Computed values

compound  case  method  remark  result
TiN(111) covered by a complete O layer continuing the N sublattice, with H on one third of the O atoms  trichloro(cyclopentadienyl)hafnium adsorbed, lateral cell area 0.93 nm², under 10 Pa of gas  transition-state theory on optB88-vdW//r²SCAN+rVV10  not checked against measurements  log₁₀ of the equilibrium fractional surface coverage of the undissociated molecule at 250 °C, reactions excluded -5.0
methylated amorphous SiO₂ as a model for SiOCH, with 2.8 Si–CH₃ nm⁻² and 1.4 OH nm⁻²  bis(ethylcyclopentadienyl)ruthenium adsorbed on a full inhibitor layer of butanoic acid (bound by nPrCOOH + OH* → C4H7O2* + H2O; 0.7 per nm²), lateral cell area 1.45 nm², under 10 Pa of gas  transition-state theory on rev-vdW-DF2//r²SCAN+rVV10  not checked against measurements; one patch of a glass that a learned potential made; the slab may have a lower form; with estimated vibrations  log₁₀ of the equilibrium fractional surface coverage of the undissociated molecule at 250 °C, reactions excluded -9.3
amorphous Si₃N₄ with surface densities of 4.3 NH₂ and 4.3 NH per nm²  (cyclopentadienyl)tris(dimethylamido)hafnium adsorbed on a full inhibitor layer of acetic acid (bound by AcOH + NH2* → C2H3O2* + NH3; 4.3 per nm²), less one molecule per cell,, lateral cell area 1.16 nm², under 10 Pa of gas  transition-state theory on HSE06-D3(BJ)//r²SCAN+rVV10  not checked against measurements; one patch of a glass that a learned potential made; the slab has a lower form; with estimated vibrations  log₁₀ of the equilibrium fractional surface coverage of the undissociated molecule at 250 °C, reactions excluded -7.3
amorphous Al₂O₃ with 7.2×10¹⁴ OH/cm²  Mo(C6H6)2 adsorbed on a full inhibitor layer of acetylacetone (enol) (bound by Hacac + OH* → C5H7O2* + H2O; 3.6 per nm²), less one molecule per cell,, lateral cell area 1.11 nm², under 10 Pa of gas  transition-state theory on r²SCAN+rVV10  not checked against measurements; a structure isn't fully relaxed; one patch of a glass that a learned potential made; the slab has a lower form; with estimated vibrations  log₁₀ of the equilibrium fractional surface coverage of the undissociated molecule at 250 °C, reactions excluded -8.1
bare Mo(110)  tricarbonyl(trimethylenemethane)ruthenium adsorbed on a full inhibitor layer of bis(dimethylamino)dimethylsilane (bound by SiMe2(NMe2)2 → SiC6H17N2* + ½ H2; 2.0 per nm²), 1.54 nm² cell, gas at 10 Pa  transition-state theory on rev-vdW-DF2//r²SCAN+rVV10  not checked against measurements; it binds more strongly between the inhibitors; with estimated vibrations  log₁₀ of the equilibrium fractional surface coverage of the undissociated molecule at 250 °C, reactions excluded -10.8
clean Ru(0001)  bis(ethylcyclopentadienyl)ruthenium adsorbed on a full inhibitor layer of (dimethylamino)trimethylsilane (bound by SiMe3(NMe2) → SiC5H14N* + ½ H2; 1.9 per nm²), less one molecule per cell,, lateral cell area 1.57 nm², under 10 Pa of gas  transition-state theory on rev-vdW-DF2//r²SCAN+rVV10  not checked against measurements; with estimated vibrations  log₁₀ of the equilibrium fractional surface coverage of the undissociated molecule at 250 °C, reactions excluded -5.9
clean W(110)  MoOCl4 adsorbed on a full inhibitor layer of pyridine (bound by pyridine → C5H4N* + ½ H2; 4.7 per nm²), less one molecule per cell,, lateral cell area 1.48 nm², under 10 Pa of gas  transition-state theory on optB88-vdW//r²SCAN+rVV10  not checked against measurements; the inhibitors move aside, over an unknown barrier; with estimated vibrations  log₁₀ of the equilibrium fractional surface coverage of the undissociated molecule at 400 °C, reactions excluded 0.0
amorphous HfO₂ with 6.7×10¹⁴ OH/cm²  bis(cyclopentadienyl)dimethylhafnium adsorbed on a full inhibitor layer of bis(dimethylamino)dimethylsilane (bound by SiMe2(NMe2)2 + H* → SiC4H12N* + C2H7N; 1.7 per nm²), lateral cell area 1.19 nm², under 10 Pa of gas  transition-state theory on rev-vdW-DF2//r²SCAN+rVV10  not checked against measurements; one patch of a glass that a learned potential made; with estimated vibrations  log₁₀ of the equilibrium fractional surface coverage of the undissociated molecule at 250 °C, reactions excluded -9.7
clean Cu(111)  (cyclopentadienyl)tris(dimethylamido)hafnium adsorbed on a full inhibitor layer of benzotriazole (bound by benzotriazole → C6H4N3* + ½ H2; 4.7 per nm²), lateral cell area 1.48 nm², under 10 Pa of gas  transition-state theory on optB88-vdW//r²SCAN+rVV10  not checked against measurements; with estimated vibrations  log₁₀ of the equilibrium fractional surface coverage of the undissociated molecule at 250 °C, reactions excluded -8.2
bare (001) face of TiSi₂ in the C54 structure (Strukturbericht notation)  tetrakis(dimethylamido)hafnium adsorbed on a full inhibitor layer of aniline (bound by aniline → C6H6N* + H*; 4.5 per nm²), less one molecule per cell,, lateral cell area 1.57 nm², under 10 Pa of gas  transition-state theory on r²SCAN+rVV10  not checked against measurements; other bonds change too; the slab has a lower form; with estimated vibrations  log₁₀ of the equilibrium fractional surface coverage of the undissociated molecule at 250 °C, reactions excluded -7.4
Cu₂O(100) with 5.6 bridging OH per 100 Å² (model for the native oxide on copper)  bis(ethylcyclopentadienyl)ruthenium adsorbed on a full inhibitor layer of acetylacetone (enol) (bound by Hacac + OH* → C5H7O2* + H2O; 2.8 per nm²), lateral cell area 1.43 nm², under 10 Pa of gas  transition-state theory on HSE06-D3(BJ)//r²SCAN+rVV10  not checked against measurements; with estimated vibrations  log₁₀ of the equilibrium fractional surface coverage of the undissociated molecule at 250 °C, reactions excluded -8.5
AlN(0001) with a mixed 3:1 NH₂:NH₃ termination, one group on every top Al atom  butanethiol adsorbed, lateral cell area 1.00 nm², under 10 Pa of gas  transition-state theory on ωB97M-V//r²SCAN+rVV10  not checked against measurements; the polar slab has an unscreened field  log₁₀ of the equilibrium fractional surface coverage of the undissociated molecule at 250 °C, reactions excluded -8.2
H–Si(110) (every top-layer Si singly H-terminated)  SiH4 adsorbed, lateral cell area 1.25 nm², under 10 Pa of gas  transition-state theory on ωB97M-V//r²SCAN+rVV10  not checked against measurements  log₁₀ of the equilibrium fractional surface coverage of the undissociated molecule at 250 °C, reactions excluded -8.0